Computed values

When Fe_3 on OH-covered monoclinic HfO2(-111) (terminal OH: 2.3 nm⁻², bridging OH: 2.3 nm⁻²) (lowest form found, unreacted with the surface) is calculated with rev-vdW-DF2 (remark: the same calculation in r2SCAN+rVV10 missed its lab check; may include a change of the surface itself; rests on an intact structure that is metastable against reacting with the surface), the dissociation energy for loss of one atom as an isolated adatom is 1.65 eV.
When a 4-atom Zn cluster on bare InP(110) (lowest form found, unreacted with the surface) is calculated with PBEsol (remark: the same calculation in r2SCAN+rVV10 missed its lab check; may include a change of the surface itself; the intact adatom is only metastable; the flat form isn't level), the dissociation energy for loss of one atom as an isolated adatom is -0.26 eV.
When Pd_5 cluster on monolayer MoTe2 (lowest form found, unreacted with the surface) is calculated with r2SCAN+rVV10 (remark: this method missed its lab check; rests on an intact structure that is metastable against reacting with the surface), the dissociation energy for loss of one atom as an isolated adatom is 0.41 eV and the energy to split into supported clusters of 3 and 2 atoms is 0.90 eV.
We ran r2SCAN+rVV10 on Re5 cluster adsorbed on clean GaAs(110) (lowest form found, unreacted with the surface) (remark: this method missed its lab check; may include a change of the surface itself; an atom lies within the surface; rests on an intact structure that is metastable against reacting with the surface) and found that its dissociation energy for loss of one atom as an isolated adatom is 1.63 eV.